We ran DFT-PBEsol on the (10-10) surface plane of NiCu2Zn3 (P-3m1, #164) (3.5 Å film) (remark: doubtful) and found that its near-Fermi-level density of states (DOS, window half-width ≈ 0.2 eV) is 0.410 states/eV per atom.
We ran r2SCAN+SOC on a neutral boron vacancy (V_B) in Sc2Ir5B4 (Fmmm, #69) (33-atom cell) and found that its near-Fermi-level density of states (DOS, window half-width ≈ 0.4 eV) is 0.269 states/eV per atom.
We ran DFT-HSE06 on In substituting for Tl (6-fold site) in Cs2Tl3Br5 (C2/m) (1 in 9) and found that its calculated widest DOS gap near the Fermi level EF is 3.359 eV and its calculated energy of the lowest unoccupied state relative to the highest occupied state is 3.359 eV.
As measured, undoped SiO2 (phase not stated) has a band gap of 9.0 eV (300 K). We ran MS0 on rhenium substituting for silicon (Re_Si) (site 1 of 2) in SiO2 (silicon dioxide) (C2/c, #15) (1 in 18) and found that its calculated widest DOS gap near the Fermi level EF is 3.047 eV and its calculated energy of the lowest unoccupied state relative to the highest occupied state is 1.373 eV.
When tantalum substituting for scandium (Ta_Sc) in LaScNi4 (F-43m, #216) (1 in 4) is calculated with DFT-HSE06, the ΔE_sub is 2.6 eV.
We ran DFT-HSE06 on a neutral silicon vacancy (V_Si) (site 4 of 5) in GeSi5 (P-6m2, #187) (48-atom cell) (remark: doubtful: the cell, or its vacuum, may be too small for this result) and found that its calculated widest DOS gap near the Fermi level EF is 0.808 eV and its calculated energy of the lowest unoccupied state relative to the highest occupied state is 0.808 eV.
When chlorine substituting for nitrogen (Cl_N) (next to 3 Hf and 3 Zr) in Hf3Zr5N8 (R-3m, #166) (1 in 16) is calculated with DFT-HSE06, the near-Fermi-level density of states (DOS, window half-width ≈ 0.4 eV) is 0.254 states/eV per atom.
When CaPbGeO4 (Fdd2, #43) is calculated with DFT-PBEsol, the volume per atom is 15 A^3/atom.
When copper substituting for zinc (Cu_Zn) in Cd2HgZnTe4 (Amm2, #38) (1 in 4) is calculated with MACE-MPA-0 (machine-learned potential), the ΔE_sub is 0.7 eV.
We ran OFR2 on a neutral barium vacancy (V_Ba) in BaAu2GaSi (P4/nmm, #129) (30-atom cell, from the pure elements) (remark: doubtful: it includes the strain energy of another functional's geometry) and found that its formation enthalpy is 3.7 eV.
Measurements on ZnO (zincite, P63mc) find a formation enthalpy of -348.3 kJ/mol (298 K). When ZnO (zinc(II) oxide) (I4cm, #108) is calculated with DFT (LDA) (remark: doubtful: it includes the strain energy of another functional's geometry), the formation energy from the elements is -1.5 eV per atom.
We ran HSEsol on the (11-20) surface of K3Na3Bi2 (P3m1) (14.1 Å film) (remark: doubtful: it includes the strain energy of another functional's geometry) and found that its E_surf is 0.3 J/m2.